Computed values

Compound; System; Functional; Remark; Result
the aqueous cleavage of the Ge-Sn bond of Ge(OH)3-SnH3 (a cluster model of GeSn) by water; 3 further explicit waters, in pure water, associative path; ωB97M-V/C-PCM//B3LYP-D4; this method missed its lab check; "ΔG(separated reactants → reactant complex) at 25 °C 11.7 kJ mol⁻¹; ΔG for forming the first intermediate, an adduct, from the separate reactants at 25 °C 91.2 kJ mol⁻¹; relative free energy of TS2 at 25 °C (Ge-Sn cleavage, separated reactants taken as zero) 126.0 kJ mol⁻¹; Gibbs free energy of the second intermediate (bond cleaved, new group on the central atom) relative to the separated reactants at 25 °C 128.3 kJ mol⁻¹; relative Gibbs energy of the third transition state (hydrogen transfer, 25 °C, separated reactants = 0) 135.1 kJ mol⁻¹; G(product complex) − G(separated reactants) at 25 °C 30.6 kJ mol⁻¹"
scission of the Si-N bond of Si(NH₂)₃-NH₂ (a Si3N4 model cluster) by NH₂O⁻ in aqueous solution; associative pathway, 3 additional explicit waters, etchant concentration 1 mol/L; r²SCAN-D4/SMD//B3LYP-D4; this method missed its lab check; "ΔG(separated reactants → reactant complex) at 25 °C 16.7 kJ mol⁻¹; first transition-state free energy referenced to the reactants at infinite separation (silicon–oxygen bond formation, 25 °C) 50.4 kJ mol⁻¹; ΔG for forming the first intermediate, an adduct, from the separate reactants at 25 °C 34.4 kJ mol⁻¹; G(TS2) − G(separated reactants) for H transfer at 25 °C 30.5 kJ mol⁻¹; relative Gibbs energy of the adduct INT2 (25 °C, separated reactants as zero) 16.1 kJ mol⁻¹; relative Gibbs energy of TS3 (Si-N scission, 25 °C, separated reactants = 0) 30.6 kJ mol⁻¹"
the aqueous cleavage of the Si-H bond of Si-H on the dimer of a nine-atom cage cut from Si(100) and capped with H (a cluster model of silicon) by F⁻; 3 further explicit waters, etchant at 1 mol/L, associative path; ωB97M-V/SMD//B3LYP-D4; this method missed its lab check; "ΔG(separated reactants → reactant complex) at 25 °C 30.8 kJ mol⁻¹; Gibbs activation energy ΔG‡ of TS1 measured from the separate reactants (2 H transfers with formation of the Si-O bond, 25 °C) 104.1 kJ mol⁻¹; ΔG for forming the first intermediate, an adduct, from the separate reactants at 25 °C 97.2 kJ mol⁻¹; Gibbs energy of the second transition state relative to the separated reactants (Si-F forms, Si-O breaks and 3 H transfers, 25 °C) 146.6 kJ/mol; relative Gibbs energy of the adduct INT2 (25 °C, separated reactants as zero) 47.9 kJ mol⁻¹; Gibbs energy of the third transition state relative to the separated reactants (Si-H breaks and H transfer, 25 °C) 138.2 kJ/mol"
the aqueous cleavage of the Si-N bond of Si(OH)3-NH2 (a cluster model of silicon nitride) by OH⁻; 4 further explicit waters, etchant at 1 mol/L, associative path; r²SCAN-D4/SMD//B3LYP-D4; this method missed its lab check; "ΔG(separated reactants → reactant complex) at 25 °C -13.9 kJ mol⁻¹; Gibbs free energy of the first transition state (Si-O bond formation and H transfer) relative to the separated reactants at 25 °C 39.5 kJ mol⁻¹; ΔG for forming the first intermediate, an adduct, from the separate reactants at 25 °C 8.9 kJ mol⁻¹; G(TS2) − G(separated reactants) for H transfer at 25 °C 20.4 kJ mol⁻¹; relative Gibbs energy of the adduct INT2 (25 °C, separated reactants as zero) -6.3 kJ mol⁻¹; free energy of adduct intermediate IM3 with respect to the isolated reactants at 25 °C -15.2 kJ mol⁻¹"
the aqueous cleavage of the Si-Si bond of SiH(SiH3)2-SiH3 (a cluster model of silicon) by water (helped by NH3); 3 further explicit waters, etchant at 1 mol/L, associative path; ωB97M-V/SMD//B3LYP-D4; this method missed its lab check; "ΔG(separated reactants → reactant complex) at 25 °C 30.1 kJ mol⁻¹; first transition-state free energy referenced to the reactants at infinite separation (silicon–oxygen bond formation, 25 °C) 84.0 kJ mol⁻¹; ΔG for forming the first intermediate, an adduct, from the separate reactants at 25 °C 73.7 kJ mol⁻¹; ΔG‡ of TS2 (Si–Si scission, 25 °C) measured from the separated reactants 101.9 kJ mol⁻¹; Gibbs free energy of the second intermediate (bond cleaved, new group on the central atom) relative to the separated reactants at 25 °C 84.1 kJ mol⁻¹; relative Gibbs energy of the third transition state (hydrogen transfer, 25 °C, separated reactants = 0) 88.7 kJ mol⁻¹"
aqueous cleavage of the Si-Si bond of Si(OH)-Si at a corner of a ten-atom cage cut from silicon and capped with H, as on a (111) face (a cluster model of silicon) by HF; associative pathway, 3 additional explicit waters, etchant concentration 1 mol/L; PBE0-D3(BJ)/SMD//B3LYP-D4; this method missed its lab check; "ΔG(separated reactants → reactant complex) at 25 °C 14.5 kJ mol⁻¹; ΔG for forming the first intermediate, an adduct, from the separate reactants at 25 °C 63.0 kJ mol⁻¹; Gibbs free energy of the second intermediate (bond cleaved, new group on the central atom) relative to the separated reactants at 25 °C 85.6 kJ mol⁻¹; G_rel of the 3rd TS (2 H transfers, T = 25 °C, separated reactants as reference) 82.4 kJ mol⁻¹; G(product complex) − G(separated reactants) at 25 °C -44.1 kJ mol⁻¹"
the aqueous cleavage of the Si-O bond of Si(OH)3-OAl(OH)2(H2O) (a cluster model of a silicate of Al) by HF2⁻; 3 further explicit waters, etchant at 1 mol/L, associative path; LC-ωPBE-D3(BJ)/SMD//B3LYP-D4; "this method missed its lab check; includes the metal's uptake of water; the metal may hold too few waters; forms with a further bridge, which can be much lower, were left out"; "ΔG(separated reactants → reactant complex) at 25 °C -13.8 kJ mol⁻¹; Gibbs free energy of the first transition state (Si-F bond formation and H transfer) relative to the separated reactants at 25 °C 39.5 kJ mol⁻¹; ΔG for forming the first intermediate, an adduct, from the separate reactants at 25 °C 28.9 kJ mol⁻¹; ΔG‡ of TS2 (3 H transfers) measured from the separated reactants at 25 °C 36.2 kJ mol⁻¹; relative Gibbs energy of the adduct INT2 (25 °C, separated reactants as zero) 8.7 kJ mol⁻¹; relative Gibbs energy of TS3 (Si-O scission, 25 °C, separated reactants = 0) 23.2 kJ mol⁻¹"
the aqueous cleavage of the Si-H bond of Si(OSiH3)3-H (a cluster model of silicon's native oxide) by HCl; 3 further explicit waters, etchant at 1 mol/L, its parts already together, direct path with no adduct; LC-ωPBE-D3(BJ)/SMD//B3LYP-D4; this method missed its lab check; "ΔG(separated reactants → reactant complex) at 25 °C 29.5 kJ mol⁻¹; free energy barrier measured from the isolated reactants at 25 °C for forming Si–Cl and breaking Si–H with 2 H transfers 130.6 kJ mol⁻¹; G(product complex) − G(separated reactants) at 25 °C -20.5 kJ mol⁻¹"
aqueous cleavage of the Hf-O bond of Hf(OH)3-OTi(OH)3 (a cluster model of doped or mixed HfO2) by H3PO4; 3 additional explicit waters, etchant concentration 1 mol/L, via initial coordination of the entering group to the metal; r²SCAN-D4/SMD//B3LYP-D4; "this method missed its lab check; includes the metal's uptake of water; the metal may hold too few waters; forms with a further bridge, which can be much lower, were left out"; "ΔG(separated reactants → reactant complex) at 25 °C -81.8 kJ mol⁻¹; first transition-state free energy referenced to the reactants at infinite separation (hafnium–oxygen bond formation, 25 °C) -36.5 kJ mol⁻¹; ΔG for forming the first intermediate, with the bond unbroken and a new non-water ligand on the metal, from the separate reactants at 25 °C -105.3 kJ mol⁻¹; ΔG‡ of TS2 (2 H transfers) measured from the separated reactants at 25 °C -53.1 kJ mol⁻¹; Gibbs energy of the 2nd intermediate with respect to the infinitely separated reactants at 25 °C (bond retained, new group other than water coordinated to the metal) -75.5 kJ mol⁻¹; relative Gibbs energy of TS3 (Hf-O scission, 25 °C, separated reactants = 0) -29.1 kJ mol⁻¹"
the aqueous cleavage of the Ge-O bond of Ge(OGeH3)(OH)2-OGeH3 (a cluster model of GeO2) by water; 3 further explicit waters, in pure water, associative path; LC-ωPBE-D3(BJ)/SMD//B3LYP-D4; this method missed its lab check; "ΔG(separated reactants → reactant complex) at 25 °C 15.5 kJ mol⁻¹; ΔG for forming the first intermediate, an adduct, from the separate reactants at 25 °C 37.6 kJ mol⁻¹; relative Gibbs energy of the adduct INT2 (25 °C, separated reactants as zero) 67.4 kJ mol⁻¹; free energy of adduct intermediate IM3 with respect to the isolated reactants at 25 °C 38.6 kJ mol⁻¹; free energy of the Ge–O bond-breaking transition state TS4 relative to the isolated reactants at 25 °C 42.3 kJ mol⁻¹; G(product complex) − G(separated reactants) at 25 °C 17.8 kJ mol⁻¹"
aqueous oxidation of the Si-C bond of Si(OH)3-CH2SiH3 (a cluster model of SiC or SiCO) by H2O2 with F⁻; stepwise oxidation mechanism, with 3 additional explicit waters, etchant as a preformed complex at 1 M; r²SCAN-D4/SMD//B3LYP-D4; this method missed its lab check; "ΔG(separated reactants → reactant complex) at 25 °C -4.7 kJ mol⁻¹; Gibbs free energy of the intermediate (adduct) relative to the separated reactants at 25 °C 62.3 kJ mol⁻¹; Gibbs energy of the second transition state relative to the separated reactants (C-O forms, Si-C breaks, O-O breaks and H transfer, 25 °C) 101.9 kJ/mol; G(product complex) − G(separated reactants) at 25 °C -307.7 kJ mol⁻¹"
the aqueous cleavage of the Si-N bond of SiF3-NHSiH3 (a cluster model of silicon nitride) by HF2⁻; no further explicit waters, etchant at 1 mol/L, associative path; PBE0-D3(BJ)/SMD//B3LYP-D4; "this method missed its lab check; with so few waters the separated reactants lie too high, so the etchant seems too reactive"; "ΔG(separated reactants → reactant complex) at 25 °C 10.0 kJ mol⁻¹; first transition-state free energy referenced to the reactants at infinite separation (silicon–fluorine bond formation, 25 °C) 17.0 kJ mol⁻¹; ΔG for forming the first intermediate, an adduct, from the separate reactants at 25 °C -26.6 kJ mol⁻¹; ΔG(separated reactants → TS2) for Si–F bond formation with transfer of H at 25 °C 11.7 kJ mol⁻¹; relative Gibbs energy of the adduct INT2 (25 °C, separated reactants as zero) -88.2 kJ mol⁻¹; G(product complex) − G(separated reactants) at 25 °C -66.9 kJ mol⁻¹"